| compound | symmetry | theory | result |
|---|---|---|---|
| Nb3B4 | Immm, no. 71 | DFT-r2SCAN | ΔEf -0.84 eV per atom |
| C6H14O9 | C2/c, no. 15 | r2SCAN+rVV10 | H–O nearest-neighbor distance 0.98 Å; C–H nearest-neighbor distance 1.09 Å; C–O nearest-neighbor distance 1.41 Å |